First-principles data

We ran ωB97M-V/SMD//B3LYP-D4 on the first intermediate in the aqueous cleavage of the Ge-Ge bond of Ge(GeH3)(OH)2-GeH3 (a cluster model of germanium) by water (helped by ethylenediamine) (3 further explicit waters, etchant at 1 mol/L, associative path; at this point: adduct) and found that its Ge-Ge Wiberg bond order (bond to the leaving group) is 0.93, its IAO-derived charge of the germanium center is 0.93 e and its charge of the departing Ge atom in the intrinsic atomic orbital basis is 0.23 e.
When the second transition state in the aqueous cleavage of the Ge-Ge bond of GeH(OH)2-GeH3 (a cluster model of germanium) by HF2⁻ (3 further explicit waters, etchant at 1 mol/L, associative path; at this point: Ge-Ge breaks) is calculated with ωB97M-V/SMD//B3LYP-D4, the Ge-Ge Wiberg bond order (bond to the leaving group) is 0.11, the IAO-derived charge of the germanium center is 1.51 e and the charge of the departing Ge atom in the intrinsic atomic orbital basis is -0.37 e.
When the second transition state in the aqueous cleavage of the Ge-Ge bond of Ge(OH)3-GeH3 (a cluster model of germanium) by HF (3 further explicit waters, etchant at 1 mol/L, associative path; at this point: Ge-Ge breaks) is calculated with ωB97M-V/SMD//B3LYP-D4, the Ge-Ge Wiberg bond order (bond to the leaving group) is 0.09, the IAO-derived charge of the germanium center is 1.83 e and the charge of the departing Ge atom in the intrinsic atomic orbital basis is -0.35 e.
When the transition state in the aqueous oxidation of the Ge-Ge bond of GeH2(GeH3)-GeH3 (a cluster model of germanium) by peracetic acid (3 further explicit waters, etchant at 1 mol/L, one-step oxidation; at this point: 2 Ge-O bonds form, Ge-Ge breaks and O-O breaks) is calculated with ωB97M-V/SMD//B3LYP-D4 (remark: probably too high, as this functional overestimates saddles with a long O-O bond), the Ge-Ge Wiberg bond order (bond to the leaving group) is 0.73, the IAO-derived charge of the germanium center is 0.21 e, the charge of the departing Ge atom in the intrinsic atomic orbital basis is 0.39 e and the Wiberg index for the partially formed Ge-O bond is 0.17.
When the first intermediate in the aqueous cleavage of the Ge-Ge bond of Ge(GeH3)F2-GeH3 (a cluster model of germanium) by F⁻ (3 further explicit waters, etchant at 1 mol/L, associative path; at this point: adduct) is calculated with ωB97M-V/SMD//B3LYP-D4, the Ge-Ge Wiberg bond order (bond to the leaving group) is 0.93, the IAO-derived charge of the germanium center is 1.02 e and the charge of the departing Ge atom in the intrinsic atomic orbital basis is 0.26 e.
When the first transition state in the aqueous oxidation of the Ge-Ge bond of GeH(GeH3)(OH)-GeH3 (a cluster model of germanium) by H2O2 (3 further explicit waters, etchant at 1 mol/L, multistep oxidation; at this point: Ge-O forms and 2 H transfers) is calculated with ωB97M-V/SMD//B3LYP-D4, the Ge-Ge Wiberg bond order (bond to the leaving group) is 0.97, the IAO-derived charge of the germanium center is 0.58 e, the charge of the departing Ge atom in the intrinsic atomic orbital basis is 0.26 e and the Wiberg index for the partially formed Ge-O bond is 0.20.
We ran ωB97M-V/SMD//B3LYP-D4 on the intermediate in the aqueous oxidation of the Ge-Ge bond of GeH(GeH3)F-GeH3 (a cluster model of germanium) by HO2⁻ (3 further explicit waters, etchant at 1 mol/L, multistep oxidation; at this point: adduct) and found that its Ge-Ge Wiberg bond order (bond to the leaving group) is 0.96, its IAO-derived charge of the germanium center is 0.59 e, its charge of the departing Ge atom in the intrinsic atomic orbital basis is 0.26 e and its WBI(Ge–O, new bond) is 0.45.
When the first transition state in the aqueous cleavage of the Ge-Ge bond of GeH(SiH3)2-GeH3 (a cluster model of SiGe) by water (3 further explicit waters, in pure water, direct path with no adduct; at this point: Ge-O forms and Ge-Ge breaks) is calculated with ωB97M-V/SMD//B3LYP-D4, the Ge-Ge Wiberg bond order (bond to the leaving group) is 0.36, the IAO-derived charge of the germanium center is 0.36 e, the charge of the departing Ge atom in the intrinsic atomic orbital basis is -0.23 e and the Wiberg index for the partially formed Ge-O bond is 0.47.
We ran ωB97M-V/SMD//B3LYP-D4 on the transition state in the aqueous cleavage of the Ge-Ge bond of GeH(GeH3)(OH)-GeH3 (a cluster model of germanium) by HF (3 further explicit waters, etchant at 1 mol/L, direct path with no adduct; at this point: Ge-F forms, Ge-Ge breaks and 2 H transfers) and found that its Ge-Ge Wiberg bond order (bond to the leaving group) is 0.04, its IAO-derived charge of the germanium center is 1.06 e, its charge of the departing Ge atom in the intrinsic atomic orbital basis is -0.36 e and its Wiberg index for the partially formed Ge-F bond is 0.58.
When the transition state in the aqueous oxidation of the Ge-Ge bond of Ge(GeH3)2(OH)-GeH3 (a cluster model of germanium) by H2O2 (3 further explicit waters, etchant at 1 mol/L, one-step oxidation; at this point: 2 Ge-O bonds form, Ge-Ge breaks, O-O breaks and 2 H transfers) is calculated with ωB97M-V/SMD//B3LYP-D4 (remark: probably too high, as this functional overestimates saddles with a long O-O bond), the Ge-Ge Wiberg bond order (bond to the leaving group) is 0.64, the IAO-derived charge of the germanium center is 0.55 e, the charge of the departing Ge atom in the intrinsic atomic orbital basis is 0.34 e and the Wiberg index for the partially formed Ge-O bond is 0.25.
We ran ωB97M-V/SMD//B3LYP-D4 on the intermediate in the aqueous oxidation of the Ge-Ge bond of Ge(GeH3)2F-GeH3 (a cluster model of germanium) by HO2⁻ (3 further explicit waters, etchant at 1 mol/L, multistep oxidation; at this point: adduct) and found that its Ge-Ge Wiberg bond order (bond to the leaving group) is 0.95, its IAO-derived charge of the germanium center is 0.48 e, its charge of the departing Ge atom in the intrinsic atomic orbital basis is 0.27 e and its WBI(Ge–O, new bond) is 0.48.
When aqueous GeH3-GeH3 (before any attack on the bond shown by the dash) is calculated with ωB97M-V/SMD//B3LYP-D4, the Ge-Ge Wiberg bond order (bond to the leaving group) is 1, the IAO-derived charge of the germanium center is 0.27 e, the charge of the departing Ge atom in the intrinsic atomic orbital basis is 0.27 e, the E_HOMO is -9.832 eV and the ε_LUMO (orbital may be diffuse) is 1.434 eV.
We ran ωB97M-V/SMD//B3LYP-D4 on Ge(GeH3)(SiH3)(OH)–GeH3 in aqueous solution (before the bond indicated by the dash is attacked) and found that its Ge-Ge Wiberg bond order (bond to the leaving group) is 0.95, its IAO-derived charge of the germanium center is 0.42 e, its charge of the departing Ge atom in the intrinsic atomic orbital basis is 0.26 e, its E_HOMO is -8.984 eV and its ε_LUMO (orbital may be diffuse) is 0.911 eV.
When the transition state in the aqueous oxidation of the Ge-Ge bond of Ge(SiH3)2(OH)-GeH3 (a cluster model of SiGe) by peracetic acid (3 further explicit waters, etchant at 1 mol/L, one-step oxidation; at this point: 3 Ge-O bonds form, Ge-Ge breaks and O-O breaks) is calculated with ωB97M-V/SMD//B3LYP-D4 (remark: probably too high, as this functional overestimates saddles with a long O-O bond), the Ge-Ge Wiberg bond order (bond to the leaving group) is 0.67, the IAO-derived charge of the germanium center is 0.44 e and the charge of the departing Ge atom in the intrinsic atomic orbital basis is 0.34 e.
When Ge(OGeH3)3–GeH3 in aqueous solution (before the bond indicated by the dash is attacked) is calculated with ωB97M-V/SMD//B3LYP-D4, the Ge-Ge Wiberg bond order (bond to the leaving group) is 0.91, the IAO-derived charge of the germanium center is 1.32 e, the charge of the departing Ge atom in the intrinsic atomic orbital basis is 0.29 e, the E_HOMO is -9.832 eV and the ε_LUMO (orbital may be diffuse) is 0.887 eV.